DFT results

At the r2SCAN level, TaRhSn (F-43m) shows a computed E<sub>g</sub> of 1.22 eV.

At the r2SCAN level, Nb1 W1 (Fd-3m, #227) shows an E<sub>form</sub> of -0.06 eV/atom.

According to r2SCAN+U, Ag2Fe3O2F7 (P4/mmm) has a magnetic moment per atom of 0.00 μ_B/atom.

At the r2SCAN level, ScFe6Sn6 (P6/mmm) shows an E<sub>form</sub> of -0.06 eV/atom.

According to r2SCAN+rVV10, Ba1 Mg1 S6 Sn2 (P1, #1) has a magnetic moment per atom of 0.00 μ_B/atom.

At the r2SCAN+rVV10 level, Hg1 P2 (Pna2<sub>1</sub>, #33) shows a density of 6.39 g/cc, a formation energy with respect to competing phases of 3 meV atom⁻¹ and an atomization energy per atom of 2.61 eV/atom.

At the HSE06 level, Cs2 F4 Mg1 (I4/mmm, #139) shows a computed E<sub>g</sub> of 8.62 eV.

According to r2SCAN+rVV10, CsAg3Se2 (C2/m) has an exothermicity of the O<sub>2</sub> uptake reaction of 3.07 eV per molecule and a gravimetric O<sub>2</sub> uptake in the first step of 1.6 %.